{"compound": "V4AuAl3", "space_group": "Immm", "method": "DFT (r2SCAN)", "mean Bader effective charge QB of V [e]": 0.22, "mean Bader effective charge QB of Au [e]": -2.25, "mean Bader effective charge QB of Al [e]": 0.46}